DFT results

- ordered Sn0.5Ge0.5Te (R3m), temperature: 900, bands: hse06, carriers: holes, doping: 19: strained cells' levels (r2SCAN, without spin-orbit coupling) valence-band deformation potential 3.1 eV
- Sr2BaGe3O9 (P-1), temperature: 300: r2SCAN meta-GGA lattice thermal conductivity along the most conductive direction at 300 K (BTE, r2SCAN) 1.86 W/m·K, lattice contribution to the thermal conductivity at 300 K (directional average, single isotope per element, r2SCAN + BTE) 1.63 W/m·K, four-phonon contribution to the total scattering rate of heat-carrying phonons at 300 K (BTE, r2SCAN) 10.0 %, thermal-conductivity-weighted median phonon mean free path at 300 K from r2SCAN BTE calculations 21.7 nm, r2SCAN-BTE κ_l ∥ a at 300 K 1.59 W/m·K, κ_L along b at 300 K (r2SCAN, phonon BTE) 1.64 W/m·K